Calculated properties

rhombohedral Ni$_{3}$Se$_{2}$(10$\bar{1}$1)/NaCl-type LiH(100) contact by r²SCAN+rVV10 with HSE06 band edges (remark: this method failed a lab check: a barrier's change between two metals on one substrate) => E$_{c}$ − E$_{F}$ at the interface 2.07 eV, E$_{F}$ − E$_{v}$ at the interface 1.89 eV
P4/mmm Ba2Nb5O9(001) on Imma Zn2SnO4(010) [spinel (110)] by r²SCAN+rVV10 with HSE06 band edges (remark: this method failed a lab check: a barrier's change between two metals on one substrate) => E$_{c}$ − E$_{F}$ at the interface 0.119 eV, E$_{F}$ − E$_{v}$ at the interface 2.70 eV